Calculated properties

At the RPBE//rev-vdW-DF2 level, the reaction CH2C(C)CH2O* + O* → CH2C(C)CHO* + OH* on Ru(10-15) (remark: not checked against measurements) shows a reaction energy (each species adsorbed separately) of 0.11 eV.

According to HSE06-D3(BJ)//r2SCAN+rVV10, the reaction Ti(CF3COO)3* + CF3COOH(g) → Ti(CF3COO)4* + H* (on O) at a top Ti atom (originally bonded to 5 O) on bare rutile TiO2(110) (1.15 nm² cell) (remark: not checked against measurements; a state may be metastable; crowded by its periodic images; sensitive to the slab's thickness) has a reaction energy of the ligand's uptake of -0.90 eV.